First-principles data

When the reaction O-H* + Hf(NMe2)4 → O-Hf(NMe2)3* + HNMe2 (Hf(NMe2)4 = tetrakis(dimethylamido)hafnium) at a full inhibitor layer of 2,2,6,6-tetramethyl-3,5-heptanedione (enol) (bound by Hthd + OH* → C11H19O2* + H2O; 1.4 per nm²), less one molecule per cell, on non-crystalline SiO2 with 4.1 surface OH groups per square nanometer (surface cell area 1.45 nm², p = 10 Pa) is calculated with transition-state theory on optB88-vdW//r²SCAN+rVV10 (remark: not checked against measurements; from a constrained structure, not a true saddle; one patch of a glass that a learned potential made; the slab has a lower form; with estimated vibrations), the Arrhenius activation energy of the reaction from the adsorbed state (250 °C) is 0.10 eV, the log10 of the rate constant of the reaction from the adsorbed state in s⁻¹ (250 °C) is 12.1 and the log10 of the reaction probability per collision (250 °C) is 0.0.